DFT results

Compound & Functional & Relative energy (starting structure = 0) [eV] \\
\hline
Si: the Si(001) surface with 2 N, 1 O and 1 H added, and 1 Si removed, structure a4f394 & r2SCAN & -1.83 \\